Simulation summary

Q: What does HSE06 hybrid DFT give for the (10-11) surface plane of Ag3Sc2Mg2 (R-3m) (8.1 Å film)?
A: The calculated band gap is 0.00 eV.

Task: estimate the HISS result for the (100) surface plane of Ca2CdSbBi (Cmc21) (9.3 Å film).
Answer: calculated band gap 0.82 eV

Task: estimate the HSE06 hybrid DFT result for the (100) surface plane of GaAu2BaGe (P4/nmm) (6.9 Å film).
Answer: calculated band gap 0.00 eV

Task: estimate the vdW-DF2 result for the (010) surface plane of Al4Ni4CoTi (Cm) (8.1 Å film).
Answer: calculated band gap 0.00 eV

Q: What does HSE06 hybrid DFT give for WV2 (P63/mmc)?
A: The calculated band gap is 0.00 eV.

Task: estimate the r2SCAN meta-GGA result for AgAuScY (F-43m).
Answer: calculated band gap 0.00 eV

Q: What does r2SCAN meta-GGA give for dicalcium stannate (I4/mmm)?
A: The calculated band gap is 3.67 eV.
Measurements on Ca2SnO4 (Pbam) find a band gap of 5.05 eV.

Task: estimate the HSE06 hybrid DFT result for the (110) surface plane of In2PdZr (P4/mmm) (6.8 Å film).
Answer: calculated band gap 0.00 eV

Q: What does HSE06 hybrid DFT give for the (100) surface plane of ordered Cs0.2Rb0.8Br (Immm) (9.8 Å film)?
A: The calculated band gap is 4.83 eV.

Task: estimate the HSE12s result for gallium(III) antimonide (R-3m).
Answer: calculated band gap 0.50 eV
When GaSb (sphalerite, F-43m) is measured, the band gap is 0.72 eV.

Q: What does HSE06 hybrid DFT give for Mg4Zn3CdTe8 (C2)?
A: The calculated band gap is 2.60 eV.

Task: estimate the r²SCAN+SOC result for AgPt3 (R-3m).
Answer: calculated band gap 0.00 eV